First-principles data

Compound  System  Functional  Remark  Result
a-SiO2 with an OH site density of 4.1 sites/nm²  TiCl4 adsorbed on a full inhibitor layer of bis(dimethylamino)dimethylsilane (bound by SiMe2(NMe2)2 + H* → SiC4H12N* + C2H7N; 2.1 per nm²), less one molecule per cell,, simulation cell cross-section 1.45 nm²  rev-vdW-DF2//r2SCAN+rVV10  not checked against measurements; one patch of a glass that a learned potential made; the reference layer relaxed to a lower form; the slab has a lower form  molecular adsorption energy (negative if bound) -0.27 eV
the reaction H2O* → OH* + H* on Ru(0001) precovered with 11.8 O per nm²  1.02 nm² cell  harmonic transition-state theory on RPBE//rev-vdW-DF2  the layer rearranges into a higher form than its reference, and a lower one may exist  log10 of the forward rate constant in s⁻¹ at 200 °C -1.9; log10 of the forward rate constant in s⁻¹ at 300 °C 0.7; log10 of the forward rate constant in s⁻¹ at 400 °C 2.5